DFT results

[PET-OMAD-S (machine-learned potential)] Cs2ClBr(10-10) surface (R-3m, rhombohedral), 5.9 Å thick film: surface energy σ = 0.15 J/m2
[PBEsol] zinc-blende ScN(110) surface, 6.8 Å thick film: surface energy σ = 1.67 J/m2
[PBE] CoCuSi2 (Pmn21), (010) surface, 15.6 Å film: average distance from each atom to its closest neighbor = 2.309 Å, vertical distance between the film's topmost and bottommost nuclei = 14.41 Å, shortest interatomic contact = 2.248 Å
[r2SCAN] Cd5ZnS5Se (P3m1, trigonal), In dopant on a Cd site (In(Cd)) (site 2 of 5), 1 in every 20 substituted (remark: doubtful: the moment doesn't fit the electron count, so bands are partly filled on this k-mesh): net magnetic moment of the simulation cell (spin only) = 0.778 μ_B, largest on-site spin moment = 0.097 μ_B
[PBEsol] InGa2Al3As6(010) surface (Cm, monoclinic), 6.1 Å thick film: IP = 5.27 eV
[WC] Li3Ag(0001) surface (P63/mmc, hexagonal), 9.3 Å thick film (remark: doubtful): DOS near EF (about ±0.2 eV) = 0.235 states/eV per atom
[SevenNet-l3i5+D3(BJ) (machine-learned potential)] Ba2ZrTiO6 (Fm-3m, cubic): V/N = 13.9 Å^3/atom
[LDA] AsNbS4 (Cm, monoclinic), two-dimensional structure, 2L (remark: doubtful): DOS near EF (about ±0.2 eV) = 0.155 states/eV per atom
[PBEsol] MnSe (R-3m, rhombohedral), Sb dopant on a Mn site (Sb(Mn)), 1 in every 14 substituted: net magnetic moment of the simulation cell (spin only) = 4.048 μ_B, largest on-site spin moment = 4.086 μ_B
[r2SCAN] Ga3As2P (I-4m2), neutral As-on-P antisite, 30-atom cell, from the pure elements: E_f = 0.10 eV
[revTPSS] Ti2CuAl (Cmmm, orthorhombic), neutral Cu monovacancy (V(Cu)), simulation box of 32 atoms: DOS near EF (about ±0.4 eV) = 1.002 states/eV per atom
[PBEsol] HfZr2TiO8 (I-4): unit-cell edge length a = 5.010 Å, cell length c = 10.36 Å
[r²SCAN+rVV10] Pd4Se(001) surface (P-421c, tetragonal), 5.6 Å thick film: DOS near EF (about ±0.2 eV) = 0.788 states/eV per atom
[PBE] Mn2AlSb(001) surface (P21, monoclinic), 14.8 Å thick film: workfunction = 4.14 eV
[LDA] GaScAlBN4 (Aem2) (remark: doubtful: it includes the strain energy of another functional's geometry): ΔE_mix vs. Aem2 GaAl2BN4 and Aem2 GaSc2BN4 = 51.53 meV/atom
[PBE] alpha-RbAlF4 (P4/mbm), (100) surface, 7.8 Å film: electron affinity = 1.55 eV
[PBEsol] AlP, (110) film, about 10 Å thick, with Sb for the outermost P: workfunction = 4.36 eV
[PBE] face-centered cubic La(001) surface, 15.3 Å thick film (remark: doubtful: it includes the strain energy of another functional's geometry): surface energy σ = 0.74 J/m2
[PBE+D3(BJ)] δ-GaSe (P63mc), sheet, 4 layers: directionally averaged hole effective mass (harmonic mean) = 1.826 mₑ
[PBEsol] CuAu-ordered Ga2PAs (P-4m2), neutral As vacancy, 32-atom cell (remark: doubtful): net magnetic moment of the simulation cell (spin only) = 0.251 μ_B, largest on-site spin moment = 0.015 μ_B
[PBE+D3(BJ)] NbMoSe4 (Cm): mean spacing of neighbouring layers = 6.160 Å
[r2SCAN] Sc2Ge2S5 (P-3m1), sheet, 2 layers: computed smallest direct gap = 1.153 eV
[LDA] In2SiS(11-20) surface (R3m, rhombohedral), 8.5 Å thick film: electron affinity = 4.69 eV
[PBE] GeHfO4 (Cmmm), (100) surface, 9.8 Å film: surface energy σ = 0.90 J/m2